{"compound": "Rb2Pa2UTe6", "space_group": "C2/m", "method": "r2SCAN+rVV10", "resistivity–mean free path product along the worst axis [×10⁻¹⁶ Ω m²]": 692, "spin polarisation of the current [%]": 100}
{"compound": "La4NiSn", "space_group": "P21/m", "method": "r²SCAN", "magnetization M [μ_B/atom]": 0.00}
{"compound": "RbMnPaSe4", "space_group": "P2_1/m, #11", "method": "r2SCAN+rVV10", "modulus of the manganese nuclear quadrupole coupling e²Qq/h [MHz]": 23.4, "highest-frequency Mn NQR line [MHz]": 6.61}
{"compound": "barium metaantimonate", "space_group": "Fddd, #70", "method": "r2SCAN shifted to the HSE06 gap", "na(589 nm)": 1.86, "refractive index n along [010] at λ = 589 nm": 1.84, "refractive index nc at 589 nm": 1.84}
{"compound": "Ba6NiPd2", "space_group": "C2/m", "method": "r2SCAN+rVV10", "elastic constant C44 [GPa]": 5.4, "elastic constant C55 [GPa]": 6.9, "elastic constant C66 [GPa]": 8.4, "elastic constant C15 [GPa]": 2.4, "elastic constant C25 [GPa]": 1.7, "elastic constant C35 [GPa]": 4.8}
{"compound": "Y2ScZr3N6", "space_group": "C2/m", "method": "r²SCAN", "imaginary dielectric function ε2 (interband only) at 3 eV": 2.1, "imaginary dielectric function ε2 (interband only) at 5 eV": 4.3}
{"compound": "Sc2GeSe4", "space_group": "Fd-3m, #227", "method": "r2SCAN+rVV10", "bulk modulus B0 [GPa]": 57}
{"compound": "YScIn2Te4", "space_group": "P2/m, #10", "method": "r2SCAN+rVV10", "interband absorption edge [eV]": 1.18, "solar absorptance at zero transmittance [%]": 62, "visible light transmittance of a 10 nm film [%]": 32, "width of the hyperbolic frequency range [eV]": 0.00, "average interband dielectric loss factor ε″ over the 800–2500 nm band": 1.0}
{"compound": "YPd2In2", "space_group": "P4/nmm, #129", "method": "r²SCAN", "width of the hyperbolic frequency range [eV]": 0.00, "average interband dielectric loss factor ε″ over the 800–2500 nm band": 40}
{"compound": "MnRh", "space_group": "Cmmm, #65", "method": "r²SCAN", "Fermi-level density of states [per eV per atom]": 0.69}
{"compound": "Y5As2O10Br", "space_group": "C2/m, #12", "method": "r²SCAN", "shortest As–O bond length [Å]": 1.75, "shortest Y–O bond length [Å]": 2.21, "shortest As–Br bond length [Å]": 3.12}
{"compound": "La2Fe14B", "space_group": "P42/mnm", "method": "r²SCAN", "local magnetic moment on B [μB]": -0.24}
{"compound": "Tl3Mg2SnCl9", "space_group": "P-3m1, #164", "method": "r²SCAN", "r²SCAN bandgap excluding SOC [eV]": 3.34}
{"compound": "Nb12VSn3", "space_group": "Pmmm, #47", "method": "r²SCAN", "mean Nb Bader volume [Å3]": 17.6, "mean V Bader volume [Å3]": 14.0, "mean Sn Bader volume [Å3]": 22.4}
{"compound": "Tl5I4Cl", "space_group": "I4, #79", "method": "r2SCAN+rVV10", "I-site Vzz [×10²¹ V/m²]": 2.80, "I quadrupolar asymmetry parameter ηQ": 0.81, "modulus of the iodine nuclear quadrupole coupling e²Qq/h [MHz]": 46.5, "highest-frequency I NQR line [MHz]": 12.7, "Cl-site Vzz [×10²¹ V/m²]": 0.32, "Cl quadrupolar asymmetry parameter ηQ": 0.00}
{"compound": "WPt6Cu", "space_group": "P4/mmm, #123", "method": "r²SCAN", "tungsten 5d occupation number per atom": 4.8, "W 5d-band center vs. EF (occupied states) [eV]": -4.08, "platinum 5d occupation number per atom": 8.9, "Pt 5d-band center vs. EF (occupied states) [eV]": -3.82, "copper 3d occupation number per atom": 9.8, "Cu 3d-band center vs. EF (occupied states) [eV]": -2.03}